With LAK, we obtain for titanium nickel tin in F-43m a net spin moment of 0.00 μB/atom.
Calculations on molybdenum(VI) oxide in R3c with r²SCAN yield a net spin moment of 0.00 μB/atom.
With r²SCAN, we obtain for ScHf6Pt7Ge7 in Imm2 a net spin moment of 0.00 μB/atom.
Calculations on MoRe2Al6 in C222 with r²SCAN yield a net spin moment of 0.00 μB/atom.
With r2SCAN+rVV10, we obtain for pyrite platinum pernitride a net spin moment of 0.00 μB/atom.
Calculations on Hf3TaWSi3N in P-31m with r²SCAN yield a net spin moment of 0.00 μB/atom.
Calculations on Zn2PtO4 in P1 with r²SCAN yield a net spin moment of 0.00 μB/atom.
Calculations on Ti4NiAg4 in I4/mmm with r²SCAN (remark: the magnetic order is undecided) yield a net spin moment of 0.00 μB/atom.
Calculations on Sr15LaTa7TcO24N8 in P1 with r2SCANh (remark: the magnetic order is undecided) yield a net spin moment of 0.05 μB/atom.
Calculations on Cu3TiNb3O11 in R-3c with r²SCAN yield a net spin moment of 0.00 μB/atom.
Calculations on zinc cyanamide in R-3m with HSE06 yield a net spin moment of 0.00 μB/atom.
Calculations on Ag2MgSiTe4 in I-4 with r2SCAN+rVV10 yield a net spin moment of 0.00 μB/atom.
Calculations on CsRbC2O4 in Pnma with r2SCAN+rVV10 yield a net spin moment of 0.00 μB/atom.
With r²SCAN, we obtain for GeNb3S6 in P63/mcm a net spin moment of 0.00 μB/atom.
Calculations on Sc3AsSe in P4/nmm with r²SCAN (remark: the magnetic order is undecided) yield a net spin moment of 0.09 μB/atom.
With r2SCAN+rVV10, we obtain for LiInTe in R-3m a net spin moment of 0.00 μB/atom.